{"compound": "gas-phase reaction SnMe3(OiPr) → SnMe3(OH) + propene", "method": "ωB97M-V//PBE0-D3(BJ)", "remark": "not checked against measurements", "activation enthalpy at 298 K (one step) [kJ/mol]": 255.0, "Gibbs energy of activation at 298 K and 1 bar (one step) [kJ/mol]": 252, "Gibbs energy of activation at 500 K and 1 bar (one step) [kJ/mol]": 251, "Gibbs energy of activation at 700 K and 1 bar (one step) [kJ/mol]": 249}
{"compound": "β-Si3N4", "system": "B_{Si}–C_{N} pair, ground-state structure at each charge state q", "method": "r²SCAN", "remark": "the supercell may bias an open shell's anisotropy; not checked against measurements", "slope of the formation energy with tensile biaxial strain in the (001) plane (charge +1, Fermi level at the valence band top) [meV/%]": -207, "slope of the formation energy with tensile strain under uniaxial stress along [100] (charge +1, Fermi level at the valence band top, minimum over orientations) [meV/%]": -82, "slope of the formation energy with tensile strain under uniaxial stress along [100] (charge +1, Fermi level at the valence band top, maximum over orientations) [meV/%]": -23}
{"compound": "elementary step CNH* + * → CN* + H* on NiSi2(111) with Si termination", "method": "rev-vdW-DF2", "N-H distance in the transition state (breaking bond) [Å]": 1.20, "magnitude of the transition state's imaginary frequency (rigid slab) [cm-1]": 529, "net Bader charge on the adsorbate in the transition state [e]": -0.66, "zero-point correction to the forward barrier [eV]": -0.17}
{"compound": "the gas-phase reaction MoH2Cp2 + Si(NH2)4 → MoH(NH2)Cp2 + SiH(NH2)3", "system": "second reactant: a molecular model of an amino group; surface modeled: silicon nitride", "method": "PW6B95-D3(BJ)//ωB97X-D3(BJ)", "remark": "not checked against measurements", "reaction enthalpy at 298 K [kJ/mol]": 134.2}